First-principles data

With BEEF-vdW, we obtain for BaScAuTe3 (Cmcm) (remark: doubtful: the gap is so narrow that the bands may be inverted) an electron band mass of 0.79 m₀.
With PBEsol+D3(BJ), we obtain for orthorhombic BaAu2SiSe4 (I222) an electron band mass of 0.26 m₀.
With hybrid DFT (HSE06), we obtain for a sheet of orthorhombic GeO (Imm2) (2L) an electron band mass of 3.58 m₀.
With vdW-DF2, we obtain for rhombohedral SiSbTe3 (R-3) an electron band mass of 0.12 m₀.
With BEEF-vdW, we obtain for monoclinic Hg2Zn3S4Se (Cm) an electron band mass of 0.09 m₀.
With DFT (r2SCAN), we obtain for monoclinic Rb2CaSn2Se4 (C2/m) an electron band mass of 0.33 m₀.
Calculations on a sheet of monoclinic ordered MoSe0.5Te1.5 (Cm) (2L) with HISS yield an electron band mass of 0.58 m₀.
With DFT (PBEsol), we obtain for Ca2HfPbO6 (P21/c) an electron band mass of 0.57 m₀.
Calculations on monoclinic Sn2PtS6 (C2/m) with r²SCAN+D3(BJ) yield an electron band mass of 0.46 m₀.
With DFT (PBEsol), we obtain for monoclinic Al2Ge2O7 (P21/c) an electron band mass of 0.37 m₀.
With r²SCAN+rVV10, we obtain for a sheet of tetragonal Bi2O2ClBr (P4mm) (layer count 1) an electron band mass of 0.27 m₀.
With rVV10, we obtain for a sheet of rhombohedral Na2ZrCl6 (R-3) (2L) (remark: doubtful: the result may have an error that comes from the set-up or the analysis) an electron band mass of 2.60 m₀.
With hybrid DFT (HSE06), we obtain for triclinic ZnGa2S2TeSe (P1) an electron band mass of 0.20 m₀.
Calculations on tetragonal ordered Hg0.2Zn0.8Te (I-4m2) with r²SCAN+D3(BJ)+SOC yield an electron band mass of 0.08 m₀.
With r²SCAN+D3(BJ)+SOC, we obtain for a sheet of monoclinic InBiS (C2/m) (3L) an electron band mass of 0.17 m₀.
With optB88-vdW, we obtain for monoclinic In2Al3GaP4As2 (C2) an electron band mass of 0.12 m₀.